Simulation summary

Compound, System, Method, Remark, Ea relative to separately adsorbed reactants [eV]
surface reaction CH₃C(O)₂CHC(CH₂)O* + O* ⟶ CH₃C(O)₂CHC(CH)O* + OH* on the Rh(100) slab, -, rev-vdW-DF2, this method missed its lab check, 1.36
MoO₂Br₂* + B* → MoO₂Br* + BBr* over Mo(321) at an B precoverage of 16.2 per nm², surface cell area 1.11 nm², RPBE//rev-vdW-DF2, it may split as it lands; the search may have missed a lower arrangement of the layer, 1.02